Crystal  System  Theory  Remark  ¹¹⁵In C_Q [MHz]
InGaZnO₄ (amorphous, quench rate = 3 K/ps)  In atom (bonded to 5 O at 2.11 to 2.18 Å), quenched structure 3, no defects  HSE06 on r²SCAN geometries  such values missed their lab check, which had only other elements; a learned potential made the glass  -132